{"formula": "a free-standing (010) film of 6 cation layers cut from polar orthorhombic (Pca21) ZrO2", "case": "polar axis c, 2×1 cell, bare, doped with 1 Ti for Zr per 54 Å² cell, dopants in the middle layers", "xc": "r2SCAN on r2SCAN+rVV10 geometries", "remark": "not checked against measurements", "ΔE_sol (host + rutile TiO₂ → doped host + monoclinic ZrO₂) [eV per Ti]": -0.021, "absolute value of the change in the vacuum potential jump on dopant incorporation [eV]": 0.19}